Computed values

[r2SCAN+rVV10] amorphous As2Se3, reaction As-Se + H2 → As-H + H-Se of one molecule with one As-Se bond, at one 2.45 Å bond picked as typical, with the attacked As bonded to 3 Se, and the leaving Se to 2 As at an angle of 85° to the bond, at the transition state (remark: a learned potential made the glass): Bader charge of the attacked As = 0.62 e, Bader charge of the leaving Se = -0.39 e, Bader charge of the molecule's attacking H = -0.21 e, Bader charge of the transferred H = 0.13 e